Simulation summary

We ran transition-state theory on optB88-vdW//r2SCAN+rVV10 on tricarbonyl(2,3-dimethylbutadiene)ruthenium adsorbed on a full inhibitor layer of ethanol (bound by EtOH → C2H5O* + ½ H2; 6.7 per nm²), less one molecule per cell, on clean (100) surface of TiN (1.78 nm² supercell, gas pressure 10 Pa) (remark: not checked against measurements; its electronic state is in doubt; with estimated vibrations) and found that its lg θ_eq for molecular adsorption at 250 °C, with no reactions considered is -7.9.

We ran transition-state theory on ωB97M-V//r2SCAN+rVV10 on 1-hexyne adsorbed on model SiOCH: methylated a-SiO2, 2.8 Si-CH3 nm⁻², 1.4 OH nm⁻² (1.45 nm² supercell, gas pressure 10 Pa) (remark: not checked against measurements; one patch of a glass that a learned potential made; the slab may have a lower form) and found that its lg θ_eq for molecular adsorption at 250 °C, with no reactions considered is -5.9.

When bis(acetylacetonato)dioxomolybdenum adsorbed on a full inhibitor layer of acetylacetone (enol) (bound by Hacac → C5H7O2* + ½ H2; 3.3 per nm²), less one molecule per cell, on bare (110) face of molybdenum (1.54 nm² supercell, gas pressure 10 Pa) is calculated with transition-state theory on rev-vdW-DF2//r2SCAN+rVV10 (remark: not checked against measurements; the inhibitors move aside, over an unknown barrier; with estimated vibrations), the lg θ_eq for molecular adsorption at 250 °C, with no reactions considered is 0.0.

When RuO4 adsorbed on a full inhibitor layer of 1,2,4-triazole (bound by triazole → C2H3N3*; 3.8 per nm²), less one molecule per cell, on bare (0001) face of ruthenium (1.57 nm² supercell, gas pressure 10 Pa) is calculated with transition-state theory on optB88-vdW//r2SCAN+rVV10 (remark: not checked against measurements; with estimated vibrations), the lg θ_eq for molecular adsorption at 250 °C, with no reactions considered is 0.0.

When tetrakis(dimethylamido)molybdenum adsorbed on a full inhibitor layer of (dimethylamino)trimethylsilane (bound by SiMe3(NMe2) → SiC5H14N* + ½ H2; 2.0 per nm²), less one molecule per cell, on bare (110) face of tungsten (1.48 nm² supercell, gas pressure 10 Pa) is calculated with transition-state theory on r2SCAN+rVV10 (remark: not checked against measurements; with estimated vibrations), the lg θ_eq for molecular adsorption at 250 °C, with no reactions considered is 0.0.

We ran transition-state theory on optB88-vdW//r2SCAN+rVV10 on bis(ethylcyclopentadienyl)ruthenium adsorbed on a full inhibitor layer of pivalic acid (bound by tBuCOOH → C5H9O2* + ½ H2; 3.4 per nm²) on bare (111) face of copper (1.48 nm² supercell, gas pressure 10 Pa) (remark: not checked against measurements; with estimated vibrations) and found that its lg θ_eq for molecular adsorption at 250 °C, with no reactions considered is -8.2.

When dicarbonyl(cyclopentadienyl)(ethyl)ruthenium adsorbed on a-Si3N4 surface bearing 4.3 NH2 groups and 4.3 NH groups per nm² (1.16 nm² supercell, gas pressure 10 Pa) is calculated with transition-state theory on HSE06-D3(BJ)//r2SCAN+rVV10 (remark: not checked against measurements; one patch of a glass that a learned potential made; the slab has a lower form), the lg θ_eq for molecular adsorption at 250 °C, with no reactions considered is -5.9.

We ran transition-state theory on HSE06-D3(BJ)//r2SCAN+rVV10 on tetrakis(dimethylamido)hafnium adsorbed on a full inhibitor layer of acetylacetone (enol) (bound by Hacac + OH* → C5H7O2* + H2O; 3.0 per nm²) on hydroxylated monoclinic ZrO2(-111), with 4.5 bridging OH per nm² (1.33 nm² cell, gas at 10 Pa) (remark: not checked against measurements; with estimated vibrations) and found that its lg θ_eq for molecular adsorption at 250 °C, with no reactions considered is -9.8.

When HfCl4 adsorbed on a full inhibitor layer of aniline (bound by aniline + OH* → C6H6N* + H2O; 2.7 per nm²), less one molecule per cell, on amorphous TiO2 with 4.1×10¹⁴ OH/cm² (1.46 nm² supercell, gas pressure 10 Pa) is calculated with transition-state theory on HSE06-D3(BJ)//r2SCAN+rVV10 (remark: not checked against measurements; one patch of a glass that a learned potential made; with estimated vibrations), the lg θ_eq for molecular adsorption at 250 °C, with no reactions considered is 0.0.

We ran transition-state theory on HSE06-D3(BJ)//r2SCAN+rVV10 on H2O adsorbed on a full inhibitor layer of acetic acid (bound by AcOH + OH* → C2H3O2* + H2O; 3.4 per nm²) on amorphous WO3 with 4.1 OH per nm² (a model of tungsten's native oxide) (1.46 nm² cell, gas at 10 Pa) (remark: r2SCAN+rVV10 missed its lab check on layers' densities and losses; one patch of a glass that a learned potential made) and found that its lg θ_eq for molecular adsorption at 250 °C, with no reactions considered is -4.4.

We ran transition-state theory on HSE06-D3(BJ)//r2SCAN+rVV10 on MoO2Br2 adsorbed on AlN(0001) with every outermost Al atom capped, 75% by NH2 and 25% by NH3 (1.00 nm² supercell, gas pressure 10 Pa) (remark: not checked against measurements; includes a surface proton's move; the polar slab has an unscreened field) and found that its lg θ_eq for molecular adsorption at 250 °C, with no reactions considered is -5.2.

We ran transition-state theory on optB88-vdW//r2SCAN+rVV10 on butanethiol adsorbed on Si0.5Ge0.5(100)-(2×1), with one H on each dimer atom (1.22 nm² cell, gas at 10 Pa) (remark: not checked against measurements; one random arrangement of the alloy) and found that its lg θ_eq for molecular adsorption at 250 °C, with no reactions considered is -8.4.